| compound | case | method | remark | molecular adsorption energy (negative if bound) [eV] |
|---|---|---|---|---|
| clean Ru(0001) surface | tris(acetylacetonato)ruthenium adsorbed on a full inhibitor layer of acetic acid (bound by AcOH → C2H3O2* + ½ H2; 7.6 per nm²), less one molecule per cell,, lateral cell area: 1.57 nm² | rev-vdW-DF2//r2SCAN+rVV10 | not checked against measurements | -0.94 |